First-principles data

compound, symmetry, functional, enthalpy of formation [eV atom⁻¹], experiment
antifluorite dilithium selenide, -, r2SCAN meta-GGA, -1.43, formation enthalpy -96 kcal/mol (298 K)
Sb3PSe6, "P21/m, No. 11", HSE06+D3, -0.14, -
AuVP2Se6, P1, r2SCAN+rVV10, -0.31, -
Zn3Ga2Se6, "P3m1, No. 156", r2SCAN+rVV10, -0.66, -